Computed values

Calculations on KFeO2 (I-42d) with DFT-HSE06 yield a calculated bandgap of 4.62 eV.